Relaxed structures from a DFT study of interstitial B at the C core of the basal 30° Shockley partial in SiC (P63mc)

They can include metastable forms and reference structures, such as a clean host or a free molecule. Learned potentials proposed many of the starting structures, and made any amorphous part.

The defect in the dipole's cell (BC448Si448, charge -1), relaxed in r2SCAN:
897
Lattice="19.1785 -20.1684 -0.681 18.2296 20.1684 0.7312 0 0 12.3107" pbc="T T T"
Si 20.815 -2.199 0.133
C 15.384 -0.331 0.081
Si 11.839 0.27 0.13
C 17.27 -17.957 0.19
Si 20.839 -17.334 0.193
C 20.888 -15.441 0.248
C 20.897 -5.352 0.242
Si 19.103 -4.728 0.229
C 19.051 -2.833 0.158
C 24.432 -2.799 0.185
Si 15.478 -2.22 0.192
Si 26.208 -2.137 0.196
C 15.552 -15.436 0.285
Si 19.114 -14.809 0.259
C 19.141 -12.913 0.29
C 24.498 -12.918 0.314
Si 15.584 -12.289 0.324
Si 20.924 -12.287 0.291
C 15.593 -10.406 0.324
C 20.932 -10.396 0.302
Si 17.368 -9.771 0.302
Si 22.713 -9.759 0.323
C 17.362 -7.879 0.284
C 22.706 -7.858 0.317
Si 15.58 -7.26 0.299
Si 20.917 -7.242 0.284
C 15.561 -5.376 0.271
Si 13.774 -4.754 0.31
Si 24.473 -4.695 0.278
C 13.733 -2.863 0.273
C 13.806 -12.906 0.364
C 10.258 -10.396 0.427
C 26.287 -10.398 0.384
Si 12.037 -9.775 0.375
C 12.035 -7.897 0.357
Si 10.255 -7.281 0.416
Si 26.285 -7.209 0.392
C 10.253 -5.415 0.426
C 26.281 -5.297 0.358
Si 10.207 -2.309 0.389
C 10.228 -0.476 0.378
Si 28.071 -9.765 0.451
C 28.067 -7.852 0.477
Si 8.477 -4.79 0.509
Si 29.896 -4.698 0.543
C 31.674 -5.349 0.596
C 8.468 -2.938 0.6
C 29.941 -2.801 0.603
Si 5.036 -2.226 0.63
C 3.237 -2.839 0.661
Si 31.755 -2.191 0.689
C 5.118 -0.322 0.726
C 31.88 -0.297 0.836
Si 3.352 0.31 0.762
Si 8.657 0.301 0.803
Si 35.424 0.321 0.836
Si 30.143 0.344 0.909
C 3.431 2.204 0.87
Si 7.037 2.81 0.943
C 8.825 2.159 1.012
C 30.202 2.241 1.024
Si 33.74 2.845 0.96
C 7.082 4.703 0.998
Si 5.298 5.348 0.965
Si 7.11 7.865 1.04
Si 28.48 2.97 1.141
Si 10.696 5.297 1.122
Si 32.017 5.373 1.069
C 10.689 7.215 1.123
C 28.49 4.825 1.163
Si 26.71 5.419 1.24
C 26.708 7.294 1.232
Si 12.472 7.854 1.206
Si 28.488 7.903 1.172
C 12.465 9.756 1.216
Si 24.927 10.398 1.227
C 24.93 12.276 1.223
Si 12.474 12.924 1.248
C 24.998 2.251 1.315
C 12.496 4.686 1.258
C 23.182 4.751 1.322
Si 16.076 5.349 1.327
Si 21.403 5.372 1.342
C 16.053 7.247 1.283
C 21.384 7.263 1.309
Si 17.828 7.876 1.304
Si 23.154 7.896 1.284
C 17.819 9.766 1.292
C 23.15 9.774 1.265
Si 14.249 10.391 1.261
Si 19.598 10.4 1.292
C 14.254 12.292 1.281
C 19.605 12.293 1.298
Si 17.83 12.916 1.307
Si 23.164 12.913 1.268
C 17.855 14.806 1.338
C 23.182 14.794 1.297
Si 16.084 15.439 1.338
Si 21.422 15.436 1.334
Si 25.072 0.352 1.436
C 14.341 2.188 1.423
C 19.706 2.215 1.427
Si 12.518 2.784 1.352
Si 17.915 2.835 1.426
Si 23.222 2.864 1.371
C 17.865 4.726 1.358
C 16.135 17.335 1.399
Si 17.927 17.964 1.415
C 23.342 -0.297 1.526
Si 19.803 0.32 1.533
C 18.004 19.86 1.492
C 18.056 -0.321 1.572
Si 14.471 0.289 1.614
C 19.932 -17.959 1.717
Si 18.168 -17.329 1.737
C 16.393 -2.847 1.73
C 21.73 -2.822 1.694
Si 18.146 -2.21 1.684
Si 23.5 -2.181 1.689
C 12.722 -0.357 1.721
C 18.215 -15.439 1.792
Si 16.446 -14.806 1.823
Si 21.79 -14.811 1.797
C 21.817 -12.912 1.828
Si 18.251 -12.289 1.834
C 18.26 -10.402 1.839
Si 20.038 -9.766 1.838
C 14.699 -7.888 1.847
C 20.031 -7.871 1.824
Si 18.246 -7.252 1.816
C 18.226 -5.365 1.78
C 23.582 -5.333 1.819
Si 16.438 -4.739 1.792
Si 21.781 -4.716 1.775
C 27.207 -2.72 1.816
Si 12.823 -2.246 1.814
C 16.471 -12.914 1.854
Si 12.924 -12.277 1.913
Si 23.604 -12.289 1.851
C 12.929 -10.402 1.906
C 23.609 -10.392 1.869
Si 14.703 -9.774 1.867
Si 25.393 -9.756 1.914
C 25.388 -7.845 1.92
Si 12.917 -7.272 1.883
Si 23.597 -7.228 1.861
C 12.905 -5.397 1.869
Si 27.191 -4.653 1.903
Si 9.365 -9.777 1.974
C 9.363 -7.905 1.961
Si 7.589 -7.283 2.025
Si 28.966 -7.222 2.033
Si 11.125 -4.772 1.957
C 11.089 -2.895 1.982
C 7.593 -5.418 2.053
C 28.976 -5.316 2.051
Si 5.84 -4.752 2.107
Si 7.647 -2.266 2.136
Si 29.052 -2.159 2.144
Si 32.583 -4.721 2.159
C 5.863 -2.859 2.174
C 32.633 -2.824 2.226
Si 2.358 -2.208 2.209
Si 34.433 -2.201 2.264
C 7.738 -0.359 2.269
C 2.431 -0.312 2.281
Si 0.675 0.318 2.309
Si 5.991 0.295 2.301
Si 27.635 0.549 2.347
C 34.521 -0.306 2.363
Si 32.763 0.329 2.4
C 6.112 2.187 2.448
Si 4.338 2.827 2.431
C 29.274 -0.293 2.454
C 32.845 2.219 2.494
C 4.389 4.721 2.488
Si 9.781 2.74 2.632
Si 31.093 2.86 2.565
C 9.79 4.657 2.631
C 31.125 4.748 2.614
Si 7.999 5.317 2.562
C 8.007 7.229 2.585
C 27.62 2.367 2.705
Si 29.37 5.417 2.694
C 29.377 7.292 2.703
Si 9.793 7.853 2.653
C 9.787 9.759 2.679
Si 11.57 10.395 2.745
Si 25.851 2.917 2.824
C 25.827 4.789 2.798
Si 13.394 5.329 2.799
Si 24.053 5.396 2.844
C 13.375 7.233 2.76
C 18.721 7.255 2.849
C 24.043 7.279 2.821
Si 15.154 7.866 2.81
Si 20.494 7.884 2.846
Si 25.818 7.902 2.777
C 15.144 9.76 2.806
C 20.486 9.77 2.829
C 25.815 9.773 2.759
Si 16.927 10.395 2.828
Si 22.263 10.403 2.808
C 11.57 12.303 2.772
C 16.933 12.292 2.841
C 22.269 12.29 2.809
Si 15.154 12.916 2.83
Si 20.499 12.917 2.837
C 11.603 2.135 2.894
C 22.356 2.229 2.93
Si 15.237 2.822 2.949
C 15.191 4.714 2.867
C 20.527 4.735 2.893
Si 18.744 5.36 2.889
C 15.179 14.809 2.861
C 20.52 14.803 2.867
Si 18.754 15.437 2.886
C 18.799 17.332 2.942
C 26.054 -0.247 2.99
Si 22.445 0.335 3.045
C 17.04 2.206 2.976
Si 20.576 2.847 2.952
C 15.423 -0.335 3.142
C 20.7 -0.311 3.092
Si 17.157 0.309 3.094
C 19.051 -2.834 3.238
Si 20.813 -2.198 3.212
C 17.269 -17.956 3.267
Si 20.832 -17.33 3.271
C 20.885 -15.439 3.326
Si 19.112 -14.807 3.337
C 15.568 -5.38 3.347
C 20.896 -5.353 3.321
Si 19.103 -4.728 3.308
C 13.754 -2.875 3.337
C 24.448 -2.786 3.261
Si 15.495 -2.225 3.261
Si 26.236 -2.117 3.28
Si 11.792 0.241 3.283
C 15.552 -15.435 3.361
C 13.807 -12.906 3.441
C 19.14 -12.912 3.368
C 24.498 -12.919 3.391
Si 15.585 -12.289 3.401
Si 20.924 -12.287 3.368
C 15.594 -10.407 3.4
C 20.931 -10.396 3.38
Si 17.369 -9.772 3.379
Si 22.713 -9.76 3.401
C 12.034 -7.9 3.434
C 17.364 -7.881 3.361
C 22.705 -7.86 3.395
Si 15.583 -7.263 3.376
Si 20.917 -7.243 3.362
C 26.283 -5.297 3.434
Si 13.784 -4.762 3.385
Si 24.479 -4.688 3.355
C 10.257 -10.395 3.505
C 26.287 -10.399 3.462
Si 12.037 -9.778 3.452
Si 28.071 -9.764 3.528
Si 10.251 -7.295 3.488
Si 26.285 -7.209 3.468
C 10.245 -5.434 3.498
C 28.067 -7.852 3.554
Si 8.477 -4.797 3.585
Si 29.895 -4.699 3.626
Si 10.237 -2.338 3.59
C 31.674 -5.349 3.674
C 8.472 -2.923 3.654
C 3.212 -2.845 3.739
C 29.937 -2.802 3.693
Si 4.99 -2.222 3.721
Si 31.75 -2.187 3.774
C 5.052 -0.324 3.802
Si 3.314 0.314 3.838
C 31.861 -0.293 3.932
Si 8.582 0.257 3.862
Si 35.424 0.321 3.911
C 3.42 2.207 3.948
Si 30.103 0.352 4.005
Si 7.032 2.805 4.025
Si 33.74 2.846 4.037
Si 5.298 5.347 4.043
C 10.213 -0.517 4.149
C 8.808 2.141 4.091
C 30.205 2.239 4.109
C 7.08 4.7 4.076
Si 32.018 5.373 4.146
Si 7.11 7.865 4.119
Si 28.474 2.926 4.228
C 28.486 4.8 4.244
Si 10.701 5.302 4.198
C 10.691 7.218 4.201
C 12.503 4.69 4.328
Si 26.712 5.413 4.318
C 26.709 7.29 4.309
Si 12.474 7.855 4.282
Si 28.487 7.904 4.25
C 12.465 9.757 4.293
C 23.148 9.773 4.343
Si 14.25 10.391 4.339
Si 24.926 10.396 4.305
C 24.927 12.273 4.302
Si 12.474 12.925 4.325
Si 23.16 12.907 4.345
C 24.998 2.26 4.389
Si 12.536 2.792 4.421
Si 23.223 2.865 4.446
C 17.865 4.726 4.436
C 23.181 4.752 4.399
Si 16.076 5.348 4.405
Si 21.403 5.372 4.419
C 16.052 7.246 4.361
C 21.383 7.263 4.387
Si 17.828 7.876 4.382
Si 23.153 7.895 4.361
C 17.818 9.766 4.369
Si 19.598 10.399 4.369
C 14.254 12.293 4.359
C 19.604 12.293 4.376
Si 17.83 12.916 4.385
C 17.854 14.805 4.415
C 23.172 14.789 4.375
Si 16.084 15.439 4.415
Si 21.411 15.431 4.412
Si 25.112 0.369 4.497
C 14.358 2.19 4.493
C 19.705 2.215 4.507
Si 17.915 2.835 4.505
C 16.134 17.334 4.475
Si 17.925 17.964 4.491
C 23.362 -0.289 4.587
Si 19.8 0.32 4.616
C 18.003 19.86 4.567
C 12.846 -0.371 4.746
C 18.052 -0.32 4.658
Si 14.537 0.292 4.661
C 19.928 -17.957 4.796
Si 18.165 -17.328 4.815
C 16.392 -2.845 4.811
C 21.734 -2.819 4.77
Si 18.146 -2.209 4.765
Si 23.504 -2.173 4.761
C 18.213 -15.438 4.87
Si 16.445 -14.805 4.901
Si 21.787 -14.808 4.875
C 16.47 -12.913 4.932
C 21.816 -12.91 4.906
Si 18.25 -12.289 4.912
Si 23.605 -12.29 4.929
C 18.259 -10.402 4.917
C 23.609 -10.393 4.947
Si 14.707 -9.779 4.944
Si 20.037 -9.766 4.916
C 14.707 -7.897 4.924
C 20.03 -7.871 4.902
Si 18.246 -7.252 4.894
Si 23.597 -7.228 4.937
C 12.929 -5.426 4.944
C 18.225 -5.365 4.859
C 23.583 -5.333 4.893
Si 16.438 -4.739 4.871
Si 21.783 -4.715 4.852
C 27.198 -2.73 4.897
Si 12.874 -2.269 4.88
Si 12.924 -12.276 4.991
C 12.93 -10.401 4.984
Si 25.393 -9.756 4.991
C 9.362 -7.903 5.041
C 25.388 -7.844 4.997
Si 12.929 -7.289 4.961
Si 11.152 -4.844 5.018
Si 27.189 -4.656 4.982
C 11.168 -3.016 5.022
Si 9.364 -9.777 5.053
Si 7.587 -7.282 5.101
Si 28.966 -7.223 5.111
C 7.587 -5.412 5.126
C 28.974 -5.32 5.129
Si 5.829 -4.757 5.183
Si 32.585 -4.723 5.236
C 5.838 -2.87 5.242
Si 7.603 -2.257 5.198
Si 29.023 -2.147 5.223
C 32.639 -2.827 5.303
Si 2.347 -2.209 5.292
Si 34.437 -2.201 5.342
C 7.601 -0.361 5.3
C 2.416 -0.312 5.366
C 34.53 -0.306 5.439
Si 0.665 0.319 5.391
Si 5.916 0.301 5.368
C 29.162 -0.263 5.515
Si 32.776 0.331 5.47
C 6.094 2.19 5.525
Si 4.328 2.834 5.509
C 32.849 2.22 5.572
Si 31.097 2.862 5.64
C 4.385 4.725 5.565
Si 8.003 5.313 5.636
Si 9.8 2.738 5.688
C 9.797 4.657 5.703
C 31.127 4.749 5.691
C 8.008 7.227 5.662
Si 9.793 7.854 5.729
C 27.591 2.371 5.778
Si 29.371 5.419 5.763
C 13.375 7.233 5.837
C 29.378 7.293 5.777
C 9.787 9.761 5.756
C 25.815 9.771 5.836
Si 11.57 10.395 5.823
C 11.57 12.303 5.849
C 10.24 -0.524 5.905
Si 25.837 2.927 5.899
C 15.19 4.714 5.946
C 25.821 4.795 5.877
Si 13.394 5.329 5.877
Si 24.05 5.399 5.922
C 18.721 7.255 5.927
C 24.041 7.281 5.898
Si 15.154 7.866 5.888
Si 20.493 7.884 5.923
Si 25.817 7.9 5.854
C 15.145 9.761 5.884
C 20.486 9.769 5.907
Si 16.927 10.395 5.906
Si 22.263 10.401 5.887
C 16.933 12.292 5.919
C 22.267 12.289 5.888
Si 15.155 12.916 5.908
Si 20.497 12.915 5.916
C 15.181 14.808 5.939
C 20.516 14.801 5.947
C 25.948 -0.285 6.046
C 11.638 2.155 5.953
C 22.36 2.229 6.008
Si 15.236 2.821 6.028
Si 20.577 2.846 6.03
C 20.528 4.735 5.971
Si 18.745 5.36 5.967
Si 18.751 15.436 5.965
C 18.792 17.331 6.022
Si 22.456 0.335 6.115
Si 27.59 0.553 6.141
C 17.037 2.206 6.056
C 15.405 -0.331 6.237
C 20.708 -0.311 6.169
Si 11.869 0.258 6.195
Si 17.148 0.31 6.184
C 17.269 -17.957 6.347
Si 20.83 -17.329 6.349
C 19.054 -2.833 6.316
C 24.432 -2.799 6.34
Si 15.493 -2.221 6.346
Si 20.816 -2.199 6.29
C 15.552 -15.435 6.44
C 20.884 -15.438 6.403
Si 19.111 -14.807 6.414
C 19.14 -12.912 6.446
Si 20.924 -12.287 6.446
C 17.364 -7.88 6.44
Si 20.918 -7.242 6.439
C 15.566 -5.378 6.426
C 20.897 -5.352 6.398
Si 19.104 -4.728 6.386
Si 24.473 -4.694 6.433
C 13.752 -2.868 6.426
Si 26.208 -2.136 6.352
C 13.806 -12.906 6.519
C 24.501 -12.922 6.469
Si 15.584 -12.289 6.48
C 15.593 -10.406 6.48
C 20.932 -10.396 6.458
C 26.287 -10.398 6.539
Si 12.037 -9.777 6.531
Si 17.369 -9.772 6.457
Si 22.713 -9.759 6.478
C 12.034 -7.899 6.512
C 22.706 -7.858 6.473
Si 15.583 -7.262 6.454
Si 26.285 -7.209 6.547
C 26.281 -5.297 6.514
Si 13.783 -4.759 6.466
Si 10.257 -2.335 6.499
C 10.257 -10.397 6.583
Si 28.071 -9.764 6.606
C 28.067 -7.852 6.632
Si 10.251 -7.292 6.571
C 10.248 -5.429 6.573
Si 8.48 -4.791 6.651
Si 29.896 -4.698 6.698
C 8.484 -2.911 6.684
Si 8.653 0.239 6.74
C 31.674 -5.349 6.751
C 3.21 -2.846 6.817
C 29.941 -2.8 6.758
Si 4.986 -2.224 6.802
Si 31.755 -2.191 6.845
C 5.034 -0.326 6.887
Si 3.304 0.315 6.924
C 31.881 -0.297 6.991
Si 35.422 0.321 6.994
C 3.416 2.208 7.026
Si 30.143 0.344 7.065
C 8.845 2.114 7.145
Si 7.047 2.788 7.091
Si 33.739 2.845 7.116
Si 5.302 5.342 7.119
C 30.202 2.241 7.18
C 7.089 4.69 7.15
Si 32.017 5.373 7.224
Si 7.111 7.865 7.195
Si 28.48 2.97 7.297
C 28.49 4.824 7.318
Si 10.702 5.307 7.273
C 10.691 7.221 7.277
Si 28.488 7.902 7.328
C 12.5 4.693 7.408
Si 26.71 5.418 7.396
C 16.052 7.247 7.439
C 26.708 7.293 7.387
Si 12.474 7.857 7.36
Si 23.153 7.895 7.44
C 12.466 9.758 7.371
C 17.818 9.766 7.447
C 23.148 9.773 7.421
Si 14.25 10.392 7.416
Si 19.598 10.399 7.448
Si 24.926 10.394 7.382
C 14.254 12.293 7.437
C 24.926 12.271 7.376
Si 12.474 12.925 7.403
Si 23.159 12.907 7.424
C 24.998 2.251 7.471
Si 12.53 2.794 7.502
Si 23.222 2.864 7.527
C 17.864 4.726 7.514
C 23.181 4.751 7.478
Si 16.075 5.348 7.483
Si 21.403 5.372 7.498
C 21.383 7.263 7.465
Si 17.828 7.876 7.459
C 19.604 12.292 7.456
Si 17.83 12.916 7.464
C 17.854 14.805 7.495
C 23.171 14.788 7.454
Si 16.084 15.439 7.494
Si 21.41 15.43 7.491
Si 25.073 0.352 7.592
C 14.345 2.191 7.573
C 19.705 2.215 7.584
Si 17.914 2.835 7.583
C 16.133 17.334 7.556
Si 17.925 17.964 7.574
C 18.053 -0.321 7.735
C 23.343 -0.297 7.682
Si 14.457 0.293 7.744
Si 19.802 0.32 7.693
C 18.002 19.86 7.653
Si 18.146 -2.21 7.843
Si 23.5 -2.181 7.845
C 12.691 -0.351 7.82
C 19.931 -17.958 7.876
Si 18.167 -17.329 7.894
C 18.215 -15.439 7.948
C 18.225 -5.364 7.936
Si 16.438 -4.738 7.949
Si 21.781 -4.716 7.931
C 16.392 -2.845 7.89
C 21.73 -2.822 7.851
Si 16.446 -14.806 7.979
Si 21.79 -14.811 7.951
C 16.471 -12.914 8.01
C 21.817 -12.912 7.983
Si 18.251 -12.289 7.99
Si 23.605 -12.29 8.005
C 18.26 -10.401 7.995
C 23.609 -10.392 8.023
Si 14.703 -9.773 8.022
Si 20.038 -9.766 7.994
C 14.698 -7.887 8.002
C 20.031 -7.87 7.98
Si 12.916 -7.27 8.038
Si 18.246 -7.251 7.972
Si 23.597 -7.228 8.016
C 12.903 -5.394 8.021
C 23.582 -5.333 7.975
C 27.207 -2.72 7.971
Si 12.822 -2.244 7.954
Si 12.924 -12.276 8.069
C 12.929 -10.402 8.062
Si 9.365 -9.776 8.131
Si 25.393 -9.756 8.068
C 9.363 -7.904 8.119
C 25.388 -7.845 8.075
Si 11.124 -4.768 8.087
Si 27.192 -4.653 8.059
C 11.089 -2.884 8.079
Si 7.588 -7.284 8.174
Si 28.966 -7.222 8.189
C 7.592 -5.419 8.191
C 28.976 -5.316 8.206
Si 5.839 -4.753 8.258
Si 32.583 -4.721 8.315
C 5.861 -2.862 8.308
Si 7.643 -2.267 8.254
Si 29.053 -2.159 8.299
C 7.713 -0.362 8.285
C 32.633 -2.824 8.383
Si 2.358 -2.209 8.376
Si 34.434 -2.201 8.422
Si 5.973 0.292 8.404
C 2.426 -0.312 8.456
C 34.521 -0.306 8.521
Si 0.672 0.318 8.475
Si 27.635 0.549 8.502
C 29.275 -0.293 8.609
Si 32.763 0.329 8.557
C 6.111 2.185 8.593
Si 4.337 2.827 8.582
C 4.39 4.721 8.641
C 32.845 2.219 8.651
Si 31.093 2.86 8.721
Si 8.002 5.318 8.711
C 8.007 7.23 8.738
Si 9.798 2.751 8.758
C 9.795 4.666 8.774
C 31.125 4.748 8.769
Si 29.37 5.417 8.849
Si 9.793 7.854 8.807
C 9.787 9.76 8.834
C 27.62 2.367 8.86
C 13.375 7.235 8.915
C 29.377 7.292 8.859
Si 25.818 7.902 8.932
C 25.815 9.773 8.914
Si 11.57 10.395 8.9
C 11.57 12.303 8.927
C 11.62 2.164 9.04
Si 25.851 2.917 8.98
C 15.189 4.714 9.023
C 20.526 4.735 9.049
C 25.827 4.789 8.953
Si 13.393 5.331 8.955
Si 18.744 5.36 9.045
Si 24.054 5.396 9
C 18.721 7.255 9.005
C 24.043 7.279 8.976
Si 15.154 7.867 8.966
Si 20.493 7.884 9.001
C 15.145 9.761 8.962
C 20.486 9.77 8.985
Si 16.927 10.395 8.984
Si 22.263 10.403 8.965
C 16.933 12.292 8.998
C 22.269 12.29 8.968
Si 15.155 12.916 8.986
Si 20.499 12.916 8.995
C 15.179 14.809 9.017
C 20.52 14.803 9.027
Si 18.754 15.437 9.044
C 26.055 -0.247 9.145
C 17.033 2.206 9.132
C 22.355 2.229 9.086
Si 15.232 2.82 9.106
Si 20.574 2.847 9.108
C 18.799 17.331 9.102
C 20.698 -0.311 9.249
Si 22.444 0.335 9.202
C 15.383 -0.332 9.297
Si 17.134 0.309 9.25
C 17.27 -17.957 9.424
Si 20.839 -17.334 9.426
C 19.049 -2.833 9.396
C 24.449 -2.786 9.417
Si 15.479 -2.221 9.415
Si 20.812 -2.199 9.369
Si 26.236 -2.117 9.435
Si 11.784 0.268 9.367
C 15.553 -15.435 9.517
C 20.888 -15.441 9.481
Si 19.114 -14.809 9.492
C 19.141 -12.913 9.523
C 24.497 -12.916 9.546
Si 20.924 -12.287 9.524
C 20.932 -10.396 9.535
Si 17.368 -9.771 9.535
C 17.362 -7.879 9.516
Si 15.58 -7.259 9.531
Si 20.917 -7.242 9.517
C 15.561 -5.375 9.502
C 20.896 -5.352 9.477
Si 13.775 -4.753 9.541
Si 19.102 -4.728 9.464
Si 24.479 -4.688 9.511
C 13.735 -2.862 9.49
C 13.807 -12.906 9.597
Si 15.585 -12.288 9.556
C 15.593 -10.406 9.556
C 26.287 -10.398 9.617
Si 12.037 -9.775 9.607
Si 22.713 -9.76 9.556
C 12.035 -7.897 9.588
C 22.705 -7.86 9.55
Si 10.255 -7.282 9.643
Si 26.285 -7.209 9.624
C 10.253 -5.416 9.645
C 26.283 -5.297 9.589
C 10.257 -10.394 9.661
Si 28.071 -9.765 9.683
C 28.067 -7.852 9.709
Si 8.475 -4.801 9.724
C 8.46 -2.955 9.738
Si 10.194 -2.309 9.714
C 31.673 -5.349 9.83
Si 29.895 -4.699 9.781
C 29.937 -2.802 9.849
C 10.173 -0.482 9.783
Si 8.582 0.353 9.789
C 3.236 -2.84 9.895
Si 5.037 -2.226 9.892
Si 31.75 -2.187 9.929
C 5.113 -0.322 9.961
Si 3.349 0.31 9.999
C 31.86 -0.293 10.088
Si 35.425 0.321 10.071
C 3.43 2.204 10.103
Si 30.103 0.352 10.16
C 8.81 2.177 10.211
Si 7.031 2.823 10.167
Si 33.74 2.845 10.193
C 7.079 4.711 10.227
Si 5.297 5.351 10.196
C 30.205 2.239 10.264
Si 32.018 5.373 10.302
Si 7.11 7.865 10.273
Si 28.474 2.926 10.384
C 28.486 4.8 10.4
Si 10.699 5.302 10.353
C 10.689 7.218 10.356
Si 12.473 7.854 10.439
Si 28.487 7.905 10.406
C 12.465 9.757 10.449
C 24.997 2.26 10.545
C 12.501 4.697 10.487
Si 26.712 5.414 10.474
C 16.051 7.246 10.517
C 21.384 7.264 10.542
C 26.71 7.291 10.465
Si 17.827 7.876 10.537
Si 23.154 7.896 10.517
C 17.818 9.766 10.525
C 23.15 9.774 10.498
Si 14.249 10.391 10.494
Si 19.598 10.4 10.526
Si 24.928 10.399 10.461
C 14.254 12.293 10.514
C 19.605 12.293 10.533
C 24.931 12.277 10.456
Si 12.473 12.924 10.481
Si 17.83 12.916 10.542
Si 23.164 12.913 10.502
C 23.182 14.794 10.532
Si 12.529 2.798 10.58
Si 23.223 2.865 10.602
C 17.863 4.725 10.592
C 23.181 4.752 10.554
Si 16.073 5.347 10.561
Si 21.403 5.373 10.575
C 17.855 14.806 10.573
Si 16.085 15.439 10.572
Si 21.422 15.436 10.569
C 16.135 17.334 10.633
C 23.363 -0.289 10.742
Si 25.112 0.369 10.652
C 14.347 2.192 10.652
C 19.702 2.215 10.662
Si 17.911 2.834 10.661
Si 17.928 17.964 10.651
C 18.005 19.859 10.731
C 18.038 -0.321 10.81
Si 14.482 0.293 10.826
Si 19.792 0.319 10.769
C 21.734 -2.819 10.925
Si 18.137 -2.21 10.92
Si 23.505 -2.173 10.917
C 12.761 -0.354 10.913
C 19.935 -17.96 10.952
Si 18.17 -17.33 10.971
C 18.216 -15.44 11.026
Si 21.79 -14.81 11.03
Si 18.244 -7.251 11.05
C 18.221 -5.363 11.014
C 23.583 -5.333 11.049
Si 16.432 -4.736 11.026
Si 21.783 -4.715 11.007
C 16.379 -2.842 10.966
Si 12.841 -2.252 11.038
Si 16.447 -14.806 11.057
C 16.471 -12.914 11.087
C 21.816 -12.911 11.061
Si 12.924 -12.275 11.146
Si 18.251 -12.289 11.067
Si 23.604 -12.288 11.084
C 12.929 -10.4 11.139
C 18.259 -10.401 11.072
C 23.609 -10.391 11.102
Si 14.706 -9.776 11.1
Si 20.037 -9.766 11.071
Si 25.393 -9.756 11.146
C 14.704 -7.894 11.08
C 20.029 -7.87 11.058
Si 12.925 -7.281 11.116
Si 23.597 -7.228 11.092
C 12.92 -5.416 11.1
Si 27.189 -4.656 11.137
C 27.198 -2.73 11.052
Si 9.367 -9.771 11.208
C 9.368 -7.896 11.196
C 25.388 -7.844 11.152
Si 11.144 -4.805 11.175
C 11.151 -2.968 11.178
Si 7.593 -7.276 11.257
Si 28.966 -7.223 11.267
C 7.6 -5.411 11.28
C 28.974 -5.32 11.285
Si 5.851 -4.733 11.339
Si 7.787 -2.223 11.342
B 9.591 -0.786 11.275
Si 32.585 -4.723 11.391
C 5.907 -2.855 11.398
Si 2.368 -2.209 11.448
Si 29.023 -2.147 11.378
C 7.781 -0.32 11.437
C 32.638 -2.827 11.458
Si 34.436 -2.201 11.497
C 2.444 -0.312 11.524
Si 0.682 0.317 11.548
Si 6.021 0.31 11.511
C 34.528 -0.306 11.595
Si 32.775 0.33 11.625
C 29.162 -0.263 11.67
C 6.116 2.201 11.676
C 32.849 2.22 11.728
Si 4.34 2.831 11.662
C 4.389 4.724 11.72
Si 9.789 2.734 11.844
Si 31.097 2.862 11.795
C 31.127 4.749 11.846
Si 8 5.317 11.791
C 8.007 7.229 11.818
C 27.591 2.371 11.933
C 9.79 4.655 11.857
Si 29.372 5.419 11.918
C 29.378 7.293 11.933
Si 9.793 7.853 11.886
C 9.787 9.76 11.912
C 25.821 4.796 12.032
Si 13.391 5.328 12.035
C 13.374 7.233 11.995
Si 15.153 7.866 12.044
Si 25.818 7.903 12.009
C 15.144 9.76 12.039
C 25.817 9.775 11.991
Si 11.57 10.395 11.978
Si 22.264 10.404 12.042
C 11.57 12.303 12.005
C 22.27 12.292 12.044
C 11.623 2.16 12.11
Si 25.837 2.928 12.054
C 15.188 4.713 12.103
C 20.528 4.735 12.125
Si 18.745 5.36 12.122
Si 24.05 5.4 12.077
C 18.721 7.255 12.082
C 24.042 7.282 12.054
Si 20.494 7.885 12.079
C 20.487 9.77 12.062
Si 16.926 10.395 12.062
C 16.933 12.292 12.075
Si 15.155 12.916 12.063
Si 20.5 12.918 12.072
C 15.18 14.808 12.094
C 20.523 14.805 12.102
Si 18.757 15.438 12.12
C 25.947 -0.285 12.201
C 17.032 2.206 12.212
C 22.359 2.229 12.162
Si 15.23 2.819 12.186
Si 20.576 2.846 12.184
C 18.805 17.333 12.178
C 20.706 -0.311 12.32
Si 17.134 0.309 12.337
Si 22.455 0.335 12.268
Si 27.59 0.553 12.296
